DFT results

Calculations on the etch step (*O)3Si(CF3) + HCl(g) → (*O)2SiCl(CF3) + *OH (HCl breaking the Si-O back bond) on α-cristobalite SiO2(101) with 4.9 single silanols per nm² (1.63 nm² cell) with HSE06-D3(BJ)//r²SCAN+rVV10 with a ωB97M-V cluster correction (remark: r2SCAN+rVV10 missed its lab check on barriers) yield an activation energy from the adsorbed state of 1.72 eV, a ΔE_TS vs. isolated reactants of 1.33 eV and a reverse activation barrier of 1.03 eV. Calculations on an F atom (bonded to Si, and to In of the surface) of intact adsorbed SiF4 on amorphous InGaZnO4 with 6.9 OH per nm² (coverage 0.86 per nm²) with HSE06 ΔSCF on r²SCAN+rVV10 geometries (remark: not checked against measurements; one small patch, and a learned potential made the glass; the surface is metastable, as it has a lower form; a bond of the surface opens) yield a chemical shift ΔE_b of the fluorine 1s binding energy relative to fluorine bonded to silicon in SiF4 vapour of -4.20 eV. Calculations on the etch step (*Si)SiF3 + HF(g) + NH3(g) → *SiH + NH3(g) + SiF4(g) (HF breaking the last Si-Si back bond, with NH3 as the proton's relay; once the site has reacted with 2 HF) on Si(100)-(2×1):H with one H on each dimer atom (surface area of 1.18 nm² per cell) with transition-state theory on rev-vdW-DF2//r²SCAN+rVV10 (remark: r2SCAN+rVV10 missed its lab check on barriers; a higher saddle may lie on the way) yield a log10 of the rate constant (s⁻¹) from an intermediate at 25 °C of 3.2, a log10 of the rate constant (s⁻¹) from an intermediate at 250 °C of 7.6 and a log10 of the rate constant (s⁻¹) from an intermediate at 600 °C of 9.9. With rev-vdW-DF2//r²SCAN+rVV10, we obtain for tricarbonyl(trimethylenemethane)ruthenium adsorbed on a full inhibitor layer of acetic acid (bound by AcOH → C2H3O2* + ½ H2; 7.6 per nm²), less one molecule per cell, on clean Ru(0001) (A = 1.57 nm² per cell) (remark: not checked against measurements; the inhibitors move aside, over an unknown barrier) a molecular ΔE_ads (negative for binding) of -0.32 eV. Calculations on the C-Si pair (C_O–Si_Hf) in monoclinic HfO2 (charge +3, spin 1/2, on the O site with 3 Hf at a mean 2.08 Å, about C1 symmetry, nucleus: O with 1 C at 1.33 Å and 2 Hf at 2.11 to 2.32 Å, 1.33 Å from the atom with the most spin) with r²SCAN on HSE06 geometries (remark: in a test radical the isotropic part was over 25% off the all-electron value) yield an isotropic ¹⁷O HFCC of -26.1 MHz and a ¹⁷O anisotropic hfi parameter (A∥ − a)/2 of -20.7 MHz.